Compound  Case  Method  Remark  Result
NiSi(010) surface step CH₂NH₂(ad) → CHNH₂(ad) + H(ad) (Ni/Si-terminated, cell edges b < a < c)  -  harmonic transition-state theory on optB88-vdW//rev-vdW-DF2  the same calculation in rev-vdW-DF2 missed its lab check on barriers  log10 of the forward rate constant in s⁻¹ at 200 °C 0.5; log10 of the forward rate constant in s⁻¹ at 300 °C 2.9; log10 of the forward rate constant in s⁻¹ at 400 °C 4.6; log10 kb (s⁻¹ per site, unit coverages) at 300 °C 4.5
polar orthorhombic (Pca21) HfO2 with Ba on 6.25% of the cation sites and W on 6.25% of the cation sites  stress-free, one quasi-random Hf28Ba2W2O64 cell, lowest unconstrained path found for polarization reversal in 32 formula units  DFT (PBEsol)  not checked against measurements; the path passes a structure below both polar states; the saddle is unconfirmed  barrier height for polarization switching 9.6 meV per formula unit
uncovered (0001) face of ruthenium  band of the symmetric Ru-N stretch of NH2 bonded to two Ru (one mode per cell) at the reacting site after the step NH3 → NH2* + H* (NH3 dissociates at a bond to H), 1.0 nm² surface cell  rev-vdW-DF2  the product may have lower forms  ⟨d⟩ of the stretching bonds 2.107 angstrom
polar Pca2_1 ZrO₂(001) slab between the (110) faces of two tungsten electrodes shorted together  8 cation planes thick, bcc W strained to fit the film, abrupt single-domain model, polarization counted from cubic fluorite, with 1/2 O added for each outermost cation at its top interface, at the bottom electrode  r2SCAN+rVV10  this method missed its lab check; includes any change in the interface's bonding  Φn(P away from electrode) − Φn(P toward electrode) -0.39 eV; effective screening length λ -0.031 angstrom